| crystal | symmetry | theory | remark | result |
|---|---|---|---|---|
| PdCa₂Si | #160 | r²SCAN+rVV10 | - | number of 4d electrons per palladium atom in filled states 9.4; normalized first moment of the occupied Pd 4d projected density of states about E_F -3.73 eV; number of 3p electrons per silicon atom in filled states 3.7; normalized first moment of the occupied Si 3p projected density of states about E_F -2.44 eV |
| PdCo₂Ti | #123 | DFT (r2SCAN) | metallic, and in good metals electrons carry most of the heat | ratio of bulk modulus to shear modulus 1.84; speed of sound (longitudinal) 5.90 km s⁻¹; transverse sound velocity 3.31 km s⁻¹; average elastic wave velocity v_m 3.69 km s⁻¹; Debye characteristic temperature 468 K; minimum lattice contribution to the thermal conductivity 1.3 W/m·K |
| Er₂Rb₂TeS₆ | #12 | r²SCAN+rVV10 | - | CBM effective mass 2.70 m_0 |
| NbAl2 | Cmcm | DFT (r2SCAN) | - | V_zz at the Nb nucleus -8.26 ×10²¹ V/m²; η of the EFG at Nb 0.73; absolute value of eQV_zz/h at the niobium nucleus 63.9 MHz; highest NQR transition frequency for Nb 10.2 MHz |